hydroxylated monoclinic ZrO2(-111) with 4.5 bridging OH nm⁻², reaction [C6H6N]* + MoCl5 → Cl* + [C6H6N]MoCl4* at a full inhibitor layer of aniline (bound by aniline + OH* → C6H6N* + H2O; 2.3 per nm²), supercell area of 1.33 nm² by optB88-vdW//r2SCAN+rVV10 (remark: not checked against measurements; in the adsorbed product the ligand only bridges to the surface) → reaction energy from the separated reactants to the adsorbed products -1.90 eV
(100)-(2×1) Si0.5Ge0.5 with one F on each dimer atom, etch step F(g) → F (on its neighbour Ge), with none of the surface's bonds parted (the first reaction of F• near the Ge-Ge back bond of (*Ge)GeF3; once the site has reacted with 2 F2), cell area 1.22 nm² by RPBE//r2SCAN+rVV10 (remark: not checked against measurements; its electronic state is in doubt; one random arrangement of the alloy; the product is barely a minimum) → reaction energy from the separated reactants to the product -2.72 eV
the reaction HCOOH* → COOH* + H* on Rh(211) by rev-vdW-DF2 (remark: not checked against measurements) → reaction energy at infinite separation of the adsorbed species -0.56 eV
the reaction CH3CHCHC* → CH2CHCHC* + H* on Si-terminated C49-TiSi2(021) (axes a < c < b) by rev-vdW-DF2 (remark: not checked against measurements) → reaction energy at infinite separation of the adsorbed species 0.04 eV
the reaction C2H4* → CH2CH* + H* on Si-terminated CoSi2(111) by RPBE//rev-vdW-DF2 (remark: not checked against measurements) → reaction energy at infinite separation of the adsorbed species -0.14 eV
decomposition of surface-bound CH3NC(CH3)NC to surface-bound CH2NC(CH3)NC and hydrogen adatom on Ir(111) by r2SCAN+rVV10//rev-vdW-DF2 (remark: not checked against measurements) → reaction energy at infinite separation of the adsorbed species -0.48 eV
amorphous TiO2 with 4.1 OH per 100 Å² of surface, reaction Ru(tmm)(CO)3 → Ru(tmm)(CO)2* + CO (Ru(tmm)(CO)3 = tricarbonyl(trimethylenemethane)ruthenium), supercell area of 1.46 nm² by r2SCAN+rVV10 (remark: not checked against measurements; one patch of a glass that a learned potential made) → reaction energy from the separated reactants to the adsorbed products 0.56 eV, overall reaction energy, separated reactants to separated products 0.86 eV, E(separated products) − E(separated reactants), with the surface annealed 0.73 eV, by-product desorption energy 0.29 eV
clean (0001) facet of Co, reaction [C5H7O2]* + MoO2Cl2 → Cl* + [C5H7O2]MoO2Cl* at a full inhibitor layer of acetylacetone (enol) (bound by Hacac → C5H7O2* + ½ H2; 2.7 per nm²), supercell area of 1.47 nm² by rev-vdW-DF2//r2SCAN+rVV10 (remark: not checked against measurements) → reaction energy from the separated reactants to the adsorbed products -0.28 eV
the reaction CH3CH2OH* + O* → CH3CH2O* + OH* on W(110) by rev-vdW-DF2 (remark: not checked against measurements) → reaction energy at infinite separation of the adsorbed species -0.24 eV
a-Al2O3, reaction Al-O + H2S → Al-SH + H-O of one molecule with one Al-O bond, one bond selected for low ETS, r = 1.77 Å, CN(attacked Al) = 4 O, CN(leaving O) = 3 Al, θ(Al–O–Al) = 91° and 138° relative to the bond by r2SCAN+rVV10 (remark: this method missed its lab check on reaction energies; a learned potential made the glass; other bonds change too; the search is unsure in glasses with a metal; the attacked bond doesn't fully break) → reaction energy relative to the gas-phase molecule and the pristine glass (negative = exothermic) 0.42 eV
reaction MoF5* + SiH3* → MoF4* + SiH3F* on Si-terminated hexagonal MoSi2(10-11) by rev-vdW-DF2 (remark: this method puts whole depositions too far uphill; the surface itself rearranges) → reaction energy at infinite separation of the adsorbed species 0.07 eV
Ta(NH2)Br5* dissociation to Ta(NH)Br5* + H* over ε-TaN(10-11) with N termination by optB88-vdW//rev-vdW-DF2 (remark: this method puts whole depositions too far uphill) → reaction energy at infinite separation of the adsorbed species -1.60 eV
decomposition of surface-bound RuH(PF3)4 to surface-bound Ru(PF3)4 and hydrogen adatom on Ru(0001) by RPBE//rev-vdW-DF2 (remark: this method puts whole depositions too far uphill; a bond is so stretched that an adsorbate may be little more than its pieces) → reaction energy at infinite separation of the adsorbed species -0.35 eV
amorphous MoO3 with 4.1 × 10¹⁴ OH/cm² (model of Mo native oxide), reaction Ru(EtCp)(NC4H4) → RuC11H13N(H)* (in which the surface's O-H bond parts, with what it took from the surface in brackets; Ru(EtCp)(NC4H4) = (ethylcyclopentadienyl)(pyrrolyl)ruthenium), supercell area of 1.46 nm² by HSE06-D3(BJ)//r2SCAN+rVV10 (remark: not checked against measurements; its electronic state is in doubt; one patch of a glass that a learned potential made) → reaction energy from the separated reactants to the adsorbed products -1.73 eV
amorphous SiO2 with 4.1 Si-CH3 per nm², etch step (*O)3Si(CH3) + H2O(g) → (*O)3Si(OH) + CH4(g) (H2O replacing CH3), at the Si that starts bonded to O at 1.61, O at 1.64, O at 1.66 and C at 1.84 Å, whose 1.84 Å bond breaks, 1.45 nm² cell by rev-vdW-DF2//r2SCAN+rVV10 (remark: not checked against measurements; may include the release of crowding strain; one patch of a glass that a learned potential made; one site of one small amorphous model) → overall reaction energy (isolated reactants to isolated products) -1.13 eV, adsorbed product complex energy with respect to the isolated reactants -1.25 eV, desorption energy of the gas-phase product 0.11 eV
reaction NiCl* → Ni* + Cl* on Al/Ni-terminated NiAl(110) precovered with 6.4 CH per nm², A = 0.94 nm² by RPBE//rev-vdW-DF2 (remark: this method puts whole depositions too far uphill; the surface itself rearranges; the layer rearranges into a lower form than its reference; the layer has a lower arrangement that the search missed) → reaction energy at infinite separation of the adsorbed species -0.32 eV
decomposition of surface-bound CH3CH2CH2CH to surface-bound CH3CH2CH2C and hydrogen adatom on Ni(111) by rev-vdW-DF2 (remark: not checked against measurements) → reaction energy at infinite separation of the adsorbed species -0.63 eV
clean (111) facet of Cu, reaction [C5H7O2]* + Ta(NMe2)5 → NMe2* + [C5H7O2]Ta(NMe2)4* (Ta(NMe2)5 = pentakis(dimethylamido)tantalum) at a full inhibitor layer of acetylacetone (enol) (bound by Hacac → C5H7O2* + ½ H2; 2.7 per nm²), supercell area of 1.48 nm² by optB88-vdW//r2SCAN+rVV10 (remark: not checked against measurements; a product has no bond to the surface, and might desorb) → reaction energy from the separated reactants to the adsorbed products -1.48 eV
HF(a) + O(a) → OH(a) + F(a) on Mo(111) by RPBE//rev-vdW-DF2 (remark: not checked against measurements) → reaction energy at infinite separation of the adsorbed species -1.15 eV
SiH3N(CH3)2* → SiH2N(CH3)2* + H* on the Si-terminated tetragonal WSi2(112) surface by rev-vdW-DF2 (remark: not checked against measurements) → reaction energy at infinite separation of the adsorbed species -1.08 eV
elementary step NH2* + * → NH* + H* on Al3Ti(110) with Al termination by rev-vdW-DF2 (remark: not checked against measurements) → reaction energy at infinite separation of the adsorbed species -0.17 eV
SiCl3OH* → SiCl3* + OH* on Si-terminated Mo3Si(110) by RPBE//rev-vdW-DF2 (remark: not checked against measurements) → reaction energy at infinite separation of the adsorbed species -0.51 eV
HCO* → CH* + O* on Al/Rh-terminated RhAl(110) by r2SCAN+rVV10//rev-vdW-DF2 (remark: not checked against measurements) → reaction energy at infinite separation of the adsorbed species -0.28 eV
Si(100)-(2×1) with OH-Si-Si-H dimers, all oriented the same way along the row, reaction O-H* + O-Hf(NEtMe)3* → (O)2Hf(NEtMe)2* + HNEtMe (later ligand exchange; following O-H* + Hf(NEtMe)4 → O-Hf(NEtMe)3* + HNEtMe; the grafted Hf is bonded to one O of the surface), surface supercell of 1.18 nm² by HSE06-D3(BJ)//r2SCAN+rVV10 (remark: not checked against measurements; may be largely strain) → reaction energy with products at infinite separation -0.04 eV, reaction energy to the adsorbed products, before desorption -0.94 eV, product desorption energy 0.90 eV